{"formula": "hexafluorobutadiene adsorbed on Si(100)-(2×1), with one F on each dimer atom", "case": "non-dissociative adsorption, θ = 0.85 nm⁻²", "xc": "HSE06-D3//r2SCAN+rVV10", "remark": "not checked against measurements; at best metastable, as a reacted form is lower in r2SCAN+rVV10", "adsorbate binding energy E_b (more negative = stronger binding) [eV]": -0.26}
{"formula": "pristine (0001) facet of Re", "case": "ordered monolayer of the thiol C8H18S (R-SH → RS* + ½ H2, R = octyl), 5.08 molecules/nm², 1 per cell", "xc": "rev-vdW-DF2", "remark": "not checked against measurements", "average reaction energy per adsorbate (uncoated surface and gas as reference, negative = favourable) [eV]": -2.53, "areal reaction energy ΔE/A (uncoated surface and gas as reference, ΔE < 0 favorable) [eV/nm²]": -12.9, "work function of the bare surface [eV]": 5.26}
{"formula": "ZrSiO4", "sg": "I41/amd", "case": "V_Zr defect, net magnetization 1 μB (q = -1), 0 μB (q = -2)", "xc": "HSE", "remark": "one charge is never the lowest (negative U)", "configuration coordinate displacement ΔQ for the -1/-2 transition [amu^½ Å]": 2.17, "largest atom displacement on changing charge state, -1/-2 [Å]": 0.18}
{"formula": "complex of Ni_W and a nearby H adatom in unsupported monolayer 2H-WS2", "xc": "HSE", "remark": "a hybrid suits the metal reservoir poorly; not checked against measurements", "formation energy when neutral (from fcc Ni, H2 gas and bcc W) [eV]": 4.28}
{"formula": "RhAl", "sg": "Pm-3m", "case": "Ge_Rh defect", "xc": "RPBE on r2SCAN geometries", "remark": "not checked against measurements", "defect formation energy of dissolved Ge, chemical potentials fixed by bulk Ge and bulk Rh [eV]": 3.56}
{"formula": "splitting of surface-bound N2H4 into 2 surface-bound NH2 fragments on iridium(111) with a pre-existing fluorine coverage of 7.8 atoms per nm²", "case": "1.03 nm² surface supercell", "xc": "optB88-vdW//rev-vdW-DF2", "remark": "the same calculation in rev-vdW-DF2 missed its lab check on clean surfaces' barriers; any barrier to entering the layer is left out", "apparent activation barrier, referenced to the gas-phase reactant [eV]": -3.14}
{"formula": "amorphous multicomponent oxide with In, Ga and Zn cations in a mole ratio of 1:1:2", "case": "Ga atom (bonded to 4 O; 2.32 Å from the defect) at an O vacancy (charge +2; the missing O was bonded to 1 In, 1 Ga and 1 Zn; nearest metals In at 2.2 Å, Ga at 2.3 Å, Zn at 2.4 Å, Zn at 3.2 Å and Zn at 3.3 Å)", "xc": "HSE06 on r2SCAN geometries", "remark": "such values missed their lab check; a learned potential made the glass", "⁷¹Ga NMR quadrupolar coupling parameter C_Q [MHz]": 39.6}
{"formula": "oxygen vacancy (V_O) in the vicinity of the β-Ga2O3(-201)/amorphous Al2O3 interface", "case": "1.4 Å from interface 1 in a-Al2O3, coordinated by 3 Al", "xc": "r²SCAN", "remark": "one site in one model; shallow levels aren't counted; a lower structure may be missing", "thermodynamically stable charge state with Fermi level at the valence band edge of β-Ga2O3 [e]": 2, "equilibrium charge state for E_F at E_C of β-Ga2O3 [e]": 0.00}
{"formula": "gas-phase reaction Hf(MeCp)2(CH3)2 + Si(O)(OSiH3)2 → Hf(OSi(OSiH3)2(cyclo[C(CH3)CHCHCHCH]))(MeCp)(CH3)2", "case": "second reactant: a molecular model of a silanone, which is an Si=O; surface modeled: silica", "xc": "ωB97X-D3(BJ)", "r_Hf–C (broken bond, product geometry) [Å]": 3.92, "Mayer's bond order for the ruptured hafnium-carbon bond in the reaction product": 0.02, "r(Hf–O) for the bond formed in the product [Å]": 1.96, "product Mayer bond order for the newly created Hf–O bond": 0.90, "r(Si–C) for the bond formed in the product [Å]": 1.89, "product Mayer bond order for the newly created Si–C bond": 0.91}
{"formula": "α-GaN", "case": "In_Ga-V_Ga, charge -2, spin 1/2, about Cs symmetry, nucleus: Ga with 4 N at 1.85 to 1.99 Å, 3.84 Å from the atom with the most spin, mean of 2 alike", "xc": "PBEsol on HSE06 geometries", "C_Q(⁶⁹Ga) [MHz]": -28.5, "local spin population from Voronoi analysis [electrons]": -0.001}
{"formula": "Zr diffusion along the Σ5 (210)[001] symmetric tilt grain boundary in fcc Cu", "xc": "r²SCAN", "remark": "this method missed its lab check", "migration barrier of the Zr_Cu–V_Cu complex in the [001] direction [eV]": 1.67, "energy barrier for Zr interstitial or interstitialcy migration along [1-20] [eV]": 1.51}
{"formula": "monoclinic ZrO2", "sg": "P21/c", "case": "N_O-Sr_Zr, charge +3, on the O site with 3 Zr at 2.05 to 2.16 Å, atom: O with 1 N at 1.27 Å, 2 Zr at 2.27 to 2.60 Å and 1 Sr at 2.41 Å, 1.3 Å from the defect", "xc": "r2SCAN ΔSCF", "remark": "such values missed their lab check; less sure, as charge may have moved towards the hole", "O 1s core-level shift relative to the same site in the perfect crystal [eV]": 4.53, "O 1s core-level binding energy shift relative to the average over O sites in the perfect crystal [eV]": 4.31, "core-hole screening component of the oxygen 1s XPS chemical shift vs. the same crystallographic site in the defect-free crystal [eV]": 0.03}
{"formula": "amorphous InGaZnO4 of low density (4.75 g/cm³)", "case": "O atom (bonded to 2 In, 1 Ga and 1 Zn; 2.57 Å from the defect) at an O vacancy (charge +2; the missing O was bonded to 3 In and 1 Ga; nearest metals In at 2.0 Å, In at 2.2 Å, Ga at 2.4 Å, In at 2.8 Å and Zn at 3.6 Å)", "xc": "r²SCAN", "remark": "such values missed their lab check; a learned potential made the glass; includes a lasting rearrangement of the glass; the sign means little, as η is near 1", "¹⁷O quadrupolar coupling constant C_Q [MHz]": 1.93, "EFG asymmetry parameter η": 0.93}
{"formula": "NiSi2", "sg": "Fm-3m", "case": "interstitial Ta", "xc": "optB86b-vdW on r2SCAN geometries", "remark": "not checked against measurements", "solution energy of Ta relative to bulk Ta [eV]": 0.42}
{"formula": "HfSiO4", "sg": "I41/amd", "case": "Au on Si's site", "xc": "r2SCAN with HSE06 band edges", "remark": "such peaks were too low in GaN", "E_em (radiative h⁺ capture, initial charge -2) [eV]": 2.70}
{"formula": "a shorted capacitor of wurtzite Al0.67Sc0.33N (0001) between Pt(111) electrodes", "case": "8 cation planes thick, ordered alloy with zigzag chains of the rarer cation, fcc Pt strained to fit the film, abrupt single-domain model, with Sc in place of all the outermost cations at its top interface, polarized toward the top interface, planes counted from the interface that the polarization points away from", "xc": "r2SCAN+rVV10", "remark": "not checked against measurements", "mean QTAIM charge of the cations in cation plane 7 [e]": 2.23, "mean QTAIM charge of the cations in cation plane 8 [e]": 1.80}